Relaxed structures from a DFT study of an ordered monolayer of the carboxylic acid C13H10O2 (R-COOH → RCOO* + ½ H2, R = biphenyl-4-yl) on bare Rh(111)

They can include metastable forms, forms that only their symmetry keeps from distorting, and reference structures, such as a clean host or a free molecule. Many lattices were held, and may come from another functional. Learned potentials proposed many of the starting structures, and made any amorphous part.

A slab (26 C, 18 H, 4 O and 28 Rh atoms), relaxed in rev-vdW-DF2 with the first 14 atoms held:
76
Lattice="-1.3393 6.9591 0 -5.3571 -4.6394 0 0 0 36" pbc="T T F"
Rh -5.357 -3.093 1
Rh -4.018 -0.773 1
Rh -1.339 -0.773 1
Rh -5.357 1.546 1
Rh -2.679 1.546 1
Rh -4.018 3.866 1
Rh -1.339 3.866 1
Rh -5.357 -1.546 3.187
Rh -2.679 -1.546 3.187
Rh -4.018 0.773 3.187
Rh -1.339 0.773 3.187
Rh -5.357 3.093 3.187
Rh -2.679 3.093 3.187
Rh -1.339 5.413 3.187
Rh -4.02 -2.329 5.34
Rh -5.364 -0.001 5.344
Rh -2.677 -0.003 5.348
Rh -0.01 0.007 5.393
Rh -4.01 2.314 5.356
Rh -1.347 2.32 5.39
Rh -2.66 4.644 5.4
Rh -4.014 -0.775 7.457
Rh -5.352 1.551 7.499
Rh -4.017 3.862 7.5
Rh -5.329 -3.087 7.568
Rh -1.352 -0.777 7.608
Rh -2.7 1.54 7.562
Rh -1.321 3.878 7.603
O -5.205 -2.847 9.612
O -2.83 1.314 9.609
O -1.732 -0.686 9.669
O -0.957 3.786 9.667
C -5.697 -1.829 10.223
C -2.356 0.289 10.221
C -5.539 -1.814 11.698
C -2.536 0.266 11.692
H -4.736 -3.817 11.773
H -3.341 2.267 11.765
H -6.276 0.198 11.916
H -3.143 5.211 11.911
C -5.043 -2.949 12.362
C -2.152 -0.857 12.438
C -5.931 -0.695 12.443
C -3.04 1.397 12.354
C -4.988 -2.975 13.749
C -3.107 1.42 13.741
C -2.221 -0.825 13.826
C -5.874 -0.73 13.832
H -3.455 2.325 14.249
H -4.644 -3.881 14.257
H -6.163 0.156 14.404
H -3.275 5.247 14.399
C -5.42 -1.874 14.512
C -2.679 0.318 14.504
C -5.398 -1.914 15.988
C -2.703 0.36 15.98
H -3.504 -2.954 16.117
H -4.598 1.398 16.109
H -0.809 -0.661 16.209
H -1.933 3.752 16.216
C -4.337 -2.522 16.68
C -1.661 -0.213 16.728
C -3.763 0.97 16.671
C -1.081 3.304 16.736
C -4.309 -2.536 18.073
C -1.678 -0.179 18.121
C -3.786 0.993 18.064
C -1.058 3.279 18.128
H -3.459 -2.988 18.59
H -4.635 1.448 18.582
H -0.845 -0.61 18.682
H -1.888 3.716 18.69
C -5.348 -1.956 18.802
C -2.743 0.421 18.794
H -5.326 -1.969 19.895
H -2.761 0.442 19.886

A slab (26 C, 18 H, 4 O and 28 Rh atoms), relaxed in rev-vdW-DF2 with the first 14 atoms held:
76
Lattice="-6.6964 -6.9591 0 4.0178 -2.3197 0 0 0 36" pbc="T T F"
Rh -2.678 -7.732 1
Rh -4.018 -5.413 1
Rh -1.339 -5.413 1
Rh -2.679 -3.093 1
Rh 0 -3.093 1
Rh 2.679 -3.093 1
Rh 1.339 -0.773 1
Rh -5.357 -6.186 3.187
Rh -2.678 -6.186 3.187
Rh 0 -6.186 3.187
Rh -1.339 -3.866 3.187
Rh 1.339 -3.866 3.187
Rh 0 -1.546 3.187
Rh 2.679 -1.546 3.187
Rh -2.68 -9.268 5.346
Rh -4.009 -6.957 5.347
Rh 1.326 -2.327 5.347
Rh -1.329 -6.953 5.36
Rh -2.67 -4.627 5.387
Rh -0.004 -4.643 5.43
Rh -1.346 -2.323 5.355
Rh -5.358 -7.728 7.492
Rh -4.029 -5.425 7.485
Rh 2.68 -3.06 7.473
Rh -2.691 -7.746 7.565
Rh -1.353 -5.45 7.621
Rh -2.666 -3.083 7.599
Rh 0.006 -3.066 7.565
O -2.64 -7.716 9.623
O -0.127 -2.77 9.601
O -1.523 -5.731 9.703
O -2.405 -2.891 9.658
C -1.26 -2.719 10.202
C -2.084 -6.744 10.251
C -2.104 -6.825 11.733
C -1.215 -2.447 11.662
H 0.918 -2.11 11.702
H -2.759 -8.883 11.801
H 0.694 -5.095 11.922
H -1.504 -4.785 11.983
C 0.006 -2.182 12.299
C -2.462 -8.012 12.389
C -2.385 -2.543 12.427
C -1.763 -5.706 12.497
C 0.051 -2.039 13.684
C -2.417 -8.076 13.777
C 1.688 -4.713 13.808
C -1.753 -5.766 13.885
H 1.012 -1.844 14.165
H -2.685 -9.006 14.276
H 0.775 -4.816 14.398
H -1.491 -4.873 14.455
C -1.114 -2.14 14.46
C -2.044 -6.965 14.554
H 2.198 -2.269 15.919
C -1.089 -1.985 15.944
C -1.93 -7.063 16.024
H -5.199 -6.774 16.008
H -0.335 -3.977 16.328
H -2.65 -5.057 16.403
C 2.512 -3.109 16.545
C -5.491 -5.925 16.633
C -2.255 -5.973 16.849
C -0.681 -3.04 16.771
C 2.5 -2.973 17.932
C -5.37 -6.013 18.017
C -2.132 -6.063 18.234
C -0.706 -2.91 18.16
H 2.177 -2.032 18.379
H -5.004 -6.936 18.47
C -1.126 -1.715 18.746
C -1.681 -7.244 18.825
H -0.378 -3.745 18.783
H -2.417 -5.21 18.854
H -1.14 -1.609 19.834
H -1.587 -7.318 19.912

A slab (26 C, 18 H, 4 O and 28 Rh atoms), relaxed in rev-vdW-DF2 with the first 14 atoms held:
76
Lattice="-1.3393 6.9591 0 -5.3571 -4.6394 0 0 0 36" pbc="T T F"
Rh -5.357 -3.093 1
Rh -4.018 -0.773 1
Rh -1.339 -0.773 1
Rh -5.357 1.546 1
Rh -2.679 1.546 1
Rh -4.018 3.866 1
Rh -1.339 3.866 1
Rh -5.357 -1.546 3.187
Rh -2.679 -1.546 3.187
Rh -4.018 0.773 3.187
Rh -1.339 0.773 3.187
Rh -5.357 3.093 3.187
Rh -2.679 3.093 3.187
Rh -1.339 5.413 3.187
Rh -2.677 -0.002 5.343
Rh -4.014 -2.333 5.381
Rh -5.353 0.012 5.362
Rh -0.013 -0.007 5.393
Rh -4.025 2.321 5.377
Rh -1.324 2.312 5.362
Rh -2.679 4.637 5.354
Rh -4.038 -0.753 7.495
Rh -2.68 1.547 7.496
Rh -1.319 3.852 7.49
Rh -5.36 -3.089 7.586
Rh -1.378 -0.774 7.563
Rh -5.36 1.543 7.589
Rh -3.982 3.871 7.562
O -5.225 -3.238 9.644
O -1.756 -0.833 9.625
O -5.516 1.691 9.645
O -3.633 3.918 9.622
C -6.046 2.704 10.227
C -3.367 5.022 10.213
C -6.059 2.698 11.711
C -3.381 5.019 11.694
H -2.683 0.116 11.837
H -2.747 2.962 11.838
H -5.501 -2.257 11.861
H -5.285 0.691 11.86
C -5.173 -3.138 12.418
C -2.422 -0.787 12.396
C -5.623 1.568 12.418
C -3.022 3.861 12.397
C -5.188 -3.148 13.808
C -2.463 -0.806 13.785
C -5.641 1.565 13.808
C -3.018 3.868 13.786
H -5.515 -2.255 14.349
H -2.757 0.097 14.328
H -5.329 0.666 14.347
H -2.74 2.96 14.33
C -6.093 2.684 14.53
C -3.419 5.008 14.505
C -6.112 2.677 16.006
C -3.438 5.002 15.981
H -3.987 -0.912 16.139
H -1.31 1.392 16.166
H -4.221 1.643 16.206
H -1.553 3.957 16.176
C -3.155 -1.361 16.69
C -0.475 0.947 16.716
C -5.072 2.08 16.738
C -2.4 4.399 16.711
C -3.176 -1.375 18.083
C -0.498 0.933 18.109
C -5.088 2.077 18.131
C -2.415 4.397 18.104
H -4.022 -0.93 18.615
H -1.346 1.374 18.639
H -4.256 1.629 18.68
H -1.584 3.945 18.652
C -6.151 2.66 18.822
C -3.475 4.986 18.795
H -6.168 2.651 19.914
H -3.49 4.978 19.887

A slab (26 C, 18 H, 4 O and 32 Rh atoms), relaxed in rev-vdW-DF2 with the first 16 atoms held:
80
Lattice="-6.6964 2.3197 0 -1.3393 -6.9591 0 0 0 36" pbc="T T F"
Rh -4.018 -5.413 1
Rh -1.339 -5.413 1
Rh -5.357 -3.093 1
Rh -2.679 -3.093 1
Rh -6.696 -0.773 1
Rh -4.018 -0.773 1
Rh -1.339 -0.773 1
Rh -5.357 1.546 1
Rh -2.679 -6.186 3.187
Rh -6.696 -3.866 3.187
Rh -4.018 -3.866 3.187
Rh -1.339 -3.866 3.187
Rh -5.357 -1.546 3.187
Rh -2.679 -1.546 3.187
Rh -6.696 0.773 3.187
Rh -4.018 0.773 3.187
Rh -2.674 -0.005 5.322
Rh -8.031 -4.636 5.379
Rh -5.372 -4.643 5.353
Rh -2.683 -4.641 5.354
Rh -6.709 -2.313 5.387
Rh -4.014 -2.332 5.354
Rh -1.339 -2.334 5.387
Rh -5.365 -0.003 5.354
Rh -4.041 -5.43 7.477
Rh -5.35 -3.096 7.497
Rh -3.995 -0.783 7.476
Rh -1.367 -0.762 7.495
Rh -1.36 -5.407 7.565
Rh -2.698 -3.094 7.588
Rh -6.668 -0.759 7.588
Rh -5.353 1.55 7.56
O -1.62 -5.313 9.607
O -5.266 1.35 9.612
O -2.727 -3.318 9.662
O -6.366 -0.644 9.664
C -2.206 -4.348 10.217
C -5.683 0.294 10.21
C -5.328 0.163 11.646
H -1.612 -6.514 11.681
H -5.511 -4.971 11.677
C -2.254 -4.455 11.697
H -6.352 -1.72 11.895
H -2.909 -2.421 12.023
C -1.861 -5.656 12.308
C -4.528 1.139 12.264
C -5.772 -0.941 12.39
C -2.596 -3.355 12.498
C -4.203 1.022 13.612
C -1.762 -5.738 13.691
C -5.471 -1.034 13.745
C -2.479 -3.439 13.884
H -1.456 -6.687 14.139
H -4.919 -5.173 14.087
H -5.828 -1.892 14.322
C -4.69 -0.052 14.379
C -2.035 -4.623 14.508
H -2.69 -2.552 14.486
H -2.255 0.086 15.556
C -4.385 -0.151 15.824
H -6.982 -3.906 15.856
C -1.824 -4.694 15.971
C -3.061 -0.05 16.281
H -6.45 -0.417 16.423
C -7.576 -3.268 16.516
H -3.297 -3.178 16.472
C -5.413 -0.344 16.762
C -2.543 -3.87 16.857
C -2.768 -0.141 17.641
C -7.362 -3.339 17.892
H -1.731 -0.071 17.975
C -5.121 -0.415 18.125
C -2.324 -3.937 18.232
H -6.619 -4.038 18.284
C -3.799 -0.317 18.568
C -1.388 -4.832 18.757
H -5.934 -0.55 18.841
H -2.9 -3.288 18.897
H -3.572 -0.373 19.636
H -1.223 -4.886 19.835

A slab (26 C, 18 H, 4 O and 32 Rh atoms), relaxed in rev-vdW-DF2 with the first 16 atoms held:
80
Lattice="-8.0357 4.6394 0 -2.6785 -4.6394 0 0 0 36" pbc="T T F"
Rh -2.679 -3.093 1
Rh -6.696 -0.773 1
Rh -4.018 -0.773 1
Rh -1.339 -0.773 1
Rh -8.036 1.546 1
Rh -5.357 1.546 1
Rh -2.679 1.546 1
Rh -6.696 3.866 1
Rh -5.357 -1.546 3.187
Rh -2.679 -1.547 3.187
Rh -9.375 0.773 3.187
Rh -6.696 0.773 3.187
Rh -4.018 0.773 3.187
Rh -1.339 0.773 3.187
Rh -8.036 3.093 3.187
Rh -5.357 3.093 3.187
Rh -4.01 -2.324 5.37
Rh -10.706 -0.004 5.354
Rh -8.036 -0.002 5.393
Rh -5.346 -0.006 5.361
Rh -2.679 0.001 5.39
Rh -9.363 2.312 5.358
Rh -6.688 2.315 5.373
Rh -4.009 2.314 5.358
Rh -2.661 -3.102 7.492
Rh -6.7 -0.773 7.492
Rh -1.342 -0.772 7.485
Rh -5.341 1.537 7.499
Rh -5.352 -3.092 7.584
Rh -4.011 -0.783 7.587
Rh -8.024 1.544 7.59
Rh -6.696 3.861 7.587
O -5.314 -2.886 9.647
O -6.951 3.775 9.644
O -4.093 -0.957 9.656
O -7.942 1.719 9.659
C -4.759 -1.889 10.23
C -7.522 2.788 10.228
H -10.451 0.43 11.634
C -4.942 -1.783 11.699
H -4.128 1.768 11.664
C -7.749 2.911 11.691
H -3.125 -0.656 12.022
H -7.794 0.777 12.032
C -6.087 -2.337 12.29
C -7.871 4.184 12.267
C -4.016 -1.085 12.489
C -7.885 1.766 12.49
C -8.133 4.308 13.629
C -6.31 -2.177 13.654
C -4.243 -0.938 13.856
C -8.132 1.899 13.854
H -2.9 -3.976 14.067
H -4.544 2.061 14.104
C -8.261 3.169 14.442
C -5.396 -1.474 14.456
H -3.517 -0.398 14.469
H -8.22 1.006 14.479
H -2.437 -2.281 15.804
H -5.824 0.869 15.757
C -5.675 -1.284 15.902
C -8.533 3.312 15.895
H -9.327 -0.35 16.325
C -1.699 -1.798 16.45
C -5.888 0.003 16.422
H -2.923 1.242 16.379
C -7.597 3.933 16.739
C -5.775 -2.388 16.765
C -1.97 -1.63 17.809
C -6.213 0.183 17.768
C -6.079 -2.206 18.115
H -6.397 1.193 18.146
C -7.857 4.078 18.102
H -2.922 -1.983 18.214
C -1.029 -1.016 18.639
C -6.306 -0.922 18.618
H -9.79 -0.085 18.744
H -3.469 1.563 18.772
H -1.238 -0.891 19.705
H -6.557 -0.783 19.672

A slab (26 C, 18 H, 4 O and 32 Rh atoms), relaxed in rev-vdW-DF2 with the first 16 atoms held:
80
Lattice="-9.3749 2.3197 0 -2.6785 -4.6394 0 0 0 36" pbc="T T F"
Rh -8.036 -3.093 1
Rh -5.357 -3.093 1
Rh -2.679 -3.093 1
Rh -9.375 -0.773 1
Rh -6.696 -0.773 1
Rh -4.018 -0.773 1
Rh -1.339 -0.773 1
Rh -8.036 1.546 1
Rh -4.018 -3.866 3.187
Rh -10.714 -1.547 3.187
Rh -8.036 -1.546 3.187
Rh -5.357 -1.547 3.187
Rh -2.679 -1.547 3.187
Rh -9.375 0.773 3.187
Rh -6.696 0.773 3.187
Rh -4.018 0.773 3.187
Rh -2.682 -4.636 5.395
Rh -9.365 -2.326 5.361
Rh -6.704 -2.315 5.397
Rh -4.014 -2.325 5.352
Rh -10.711 -0.003 5.366
Rh -8.03 -0.005 5.356
Rh -5.354 -0.004 5.362
Rh -2.67 -0.003 5.354
Rh -5.358 -3.094 7.502
Rh -9.37 -0.782 7.496
Rh -4.018 -0.777 7.48
Rh -8.042 1.55 7.498
Rh -8.039 -3.1 7.6
Rh -2.687 -3.088 7.594
Rh -6.705 -0.77 7.597
Rh -1.343 -0.776 7.586
O -1.369 -0.978 9.64
O -2.621 -2.887 9.661
O -6.591 -0.615 9.666
O -5.307 1.272 9.656
C -1.924 -1.973 10.227
C -5.851 0.264 10.233
H -6.393 -3.457 11.596
H -9.258 1.381 11.624
C -1.706 -2.089 11.689
C -5.574 0.087 11.682
H -3.469 -3.286 12.034
H -7.36 -1.067 12.051
C -4.402 0.625 12.237
C -9.947 0.823 12.262
C -2.586 -2.831 12.489
C -6.452 -0.649 12.491
C -4.116 0.422 13.584
C -9.693 0.666 13.621
C -2.324 -2.981 13.847
C -6.166 -0.831 13.842
H -5.862 -3.829 14.004
H -8.785 1.092 14.054
C -4.993 -0.303 14.409
C -10.562 -0.079 14.433
H -3.01 -3.556 14.472
H -6.87 -1.379 14.474
H -4.739 -2.67 15.717
H -10.208 -2.419 15.767
C -4.679 -0.514 15.844
C -10.266 -0.259 15.874
H -7.253 -3.045 16.316
H -0.872 -0.461 16.312
C -4.576 -1.811 16.372
C -10.113 -1.544 16.418
C -4.473 0.576 16.702
C -10.115 0.852 16.719
C -4.247 -2.013 17.712
C -9.809 -1.714 17.769
H -4.144 -3.032 18.095
C -4.175 0.375 18.051
C -9.827 0.682 18.072
H -9.676 -2.723 18.168
C -4.05 -0.92 18.558
C -9.668 -0.601 18.601
H -6.715 -3.4 18.705
H -9.723 1.559 18.716
H -3.795 -1.078 19.608
H -9.434 -0.733 19.66

A slab (13 C, 9 H, 2 O and 20 Rh atoms), relaxed in rev-vdW-DF2 with the first 10 atoms held:
44
Lattice="-5.3571 -4.6394 0 4.0178 -2.3197 0 0 0 36" pbc="T T F"
Rh -1.339 -5.413 1
Rh -2.679 -3.093 1
Rh 0 -3.093 1
Rh 2.679 -3.093 1
Rh 1.339 -0.773 1
Rh -4.018 -3.866 3.187
Rh -1.339 -3.866 3.187
Rh 1.339 -3.866 3.187
Rh 0 -1.547 3.187
Rh 2.679 -1.547 3.187
Rh -2.687 -4.643 5.339
Rh -0.002 -4.629 5.363
Rh -1.339 -2.319 5.359
Rh 1.34 -2.336 5.398
Rh 4.008 -2.327 5.361
Rh -3.998 -5.392 7.511
Rh -1.34 -5.409 7.514
Rh -2.701 -3.113 7.491
Rh -0.005 -3.098 7.59
Rh 2.689 -3.084 7.594
O -0.365 -3.07 9.629
O 2.757 -3.293 9.665
C -1.047 -2.131 10.18
H -1.412 -4.57 11.252
C -1.706 -2.441 11.47
C -1.879 -3.783 11.849
H 1.848 -2.707 11.93
C 1.731 -3.747 12.245
C -2.665 -4.099 12.949
H -2.787 -5.147 13.236
C 0.96 -4.071 13.356
C -3.293 -3.095 13.71
H 0.469 -3.271 13.917
H 0.475 -0.648 13.857
C -4.99 -4.63 14.723
C -0.214 -5.765 14.796
H -1.146 -1.232 15.622
C 3.458 -2.632 15.713
C -0.424 -4.912 15.894
H 0.156 -3.989 15.982
C -2.098 -6.412 16.796
C -1.357 -5.23 16.88
H 2.523 -2.016 17.566
H -1.509 -4.55 17.721

A slab (13 C, 9 H, 2 O and 20 Rh atoms), relaxed in rev-vdW-DF2 with the first 10 atoms held:
44
Lattice="-5.3571 -4.6394 0 4.0178 -2.3197 0 0 0 36" pbc="T T F"
Rh -1.339 -5.413 1
Rh -2.679 -3.093 1
Rh 0 -3.093 1
Rh 2.679 -3.093 1
Rh 1.339 -0.773 1
Rh -4.018 -3.866 3.187
Rh -1.339 -3.866 3.187
Rh 1.339 -3.866 3.187
Rh 0 -1.547 3.187
Rh 2.679 -1.547 3.187
Rh -2.682 -4.641 5.338
Rh -0.001 -4.639 5.354
Rh -1.328 -2.32 5.389
Rh 1.337 -2.329 5.372
Rh -0.01 -0.014 5.369
Rh -4.013 -5.39 7.511
Rh -1.343 -5.417 7.513
Rh -2.682 -3.133 7.492
Rh 0.001 -3.106 7.59
Rh 2.676 -3.082 7.597
O 0.207 -3.415 9.632
O 2.47 -3.152 9.665
C 1.359 -3.527 10.187
H -0.574 -5.038 11.293
C 1.418 -4.227 11.493
C 0.343 -5.039 11.888
H -0.586 -1.276 11.938
C -1.429 -1.891 12.265
C -3.554 -3.541 13.002
H -4.4 -4.164 13.302
C -1.322 -2.702 13.389
C -2.367 -3.572 13.759
H -0.38 -2.722 13.945
H 1.898 -1.407 13.931
C -2.837 -5.8 14.796
C -2.196 -4.548 14.855
H 2.21 -3.085 15.714
C 2.71 -2.115 15.794
C -1.35 -4.291 15.949
H -0.842 -3.326 16.026
C -1.802 -6.484 16.873
C -1.153 -5.249 16.944
H -0.301 -0.276 17.649
H -0.486 -5.03 17.781

A slab (13 C, 9 H, 2 O and 20 Rh atoms), relaxed in rev-vdW-DF2 with the first 10 atoms held:
44
Lattice="-5.3571 -4.6394 0 4.0178 -2.3197 0 0 0 36" pbc="T T F"
Rh -1.339 -5.413 1
Rh -2.679 -3.093 1
Rh 0 -3.093 1
Rh 2.679 -3.093 1
Rh 1.339 -0.773 1
Rh -4.018 -3.866 3.187
Rh -1.339 -3.866 3.187
Rh 1.339 -3.866 3.187
Rh 0 -1.547 3.187
Rh 2.679 -1.547 3.187
Rh -1.346 -6.945 5.37
Rh -2.68 -4.64 5.356
Rh -0.003 -4.639 5.365
Rh -1.341 -2.319 5.356
Rh 1.319 -2.323 5.372
Rh -2.692 -3.084 7.486
Rh 2.672 -3.082 7.509
Rh 1.328 -0.774 7.511
Rh -1.344 -5.415 7.595
Rh 0 -3.089 7.605
O -1.434 -5.146 9.652
O -0.3 -3.168 9.663
C -1.101 -4.026 10.185
H -3.064 -5.379 11.447
C -1.765 -3.656 11.457
H -0.668 -1.813 11.685
C -2.806 -4.451 11.962
C -1.463 -2.443 12.092
C -3.533 -4.029 13.069
C -2.182 -2.042 13.211
H -4.371 -4.645 13.401
H 2.112 -3.422 13.695
C -3.243 -2.816 13.724
H 0.674 -2.627 14.829
C -0.02 -4.682 14.89
H -4.954 -4.291 15.286
C 0.042 -3.352 15.347
C -0.878 -5.56 15.581
C -0.717 -2.919 16.432
C -1.649 -5.127 16.658
H -0.655 -1.876 16.754
C -1.575 -3.801 17.091
H -2.311 -5.832 17.166
H -2.189 -3.456 17.925
